Calculated properties

RhSi (Pnma), Pd migration by the vacancy mechanism, on Si's site, paired with a vacancy of Si, axes b < a < c by RPBE on r2SCAN geometries (remark: not checked against measurements; activation energies built on it missed their lab check) => energy barrier for migration parallel to [010] 0.62 eV, upper bound on the 3D migration barrier 1.75 eV, highest saddle-point energy for solute jumps, relative to the most stable solute–vacancy pair 0.02 eV
Ni₃Si (Pm-3m), vacancy-mediated migration of Fe, substitutional on the Ni site, paired with V_Ni by r2SCAN (remark: not checked against measurements; an upper bound; activation energies built on it missed their lab check) => barrier to long-range 3D migration 1.14 eV, highest saddle-point energy for solute jumps, relative to the most stable solute–vacancy pair 0.73 eV
TiB₂ (P6/mmm), migration of the Os interstitial by r2SCAN (remark: not checked against measurements) => E_m in the (001) plane 1.16 eV, barrier to long-range 3D migration 2.30 eV, energy cost of the true interstitial over the most stable form, where it replaces a host atom on its site 0.69 eV, activation energy for migration as a true interstitial, with no stop on a host atom's site 0.46 eV
ZrSi₂ (Cmcm), vacancy-mediated migration of Ir, substitutional on the Zr site, bound to V_Zr, lattice parameters c < a < b by optB86b-vdW on r2SCAN geometries (remark: not checked against measurements; an upper bound; activation energies built on it missed their lab check) => energy barrier for migration parallel to [100] 3.64 eV, upper bound on E_m for in-plane migration in (010) 3.83 eV, highest saddle-point energy for solute jumps, relative to the most stable solute–vacancy pair 1.96 eV
TaN (P-6m2), migration of the Ir interstitial by optB86b-vdW on r2SCAN geometries (remark: not checked against measurements) => E_m in the (001) plane 2.12 eV, upper bound on the 3D migration barrier 3.74 eV, highest saddle-point energy along the Ir diffusion path relative to bulk Ir 14.30 eV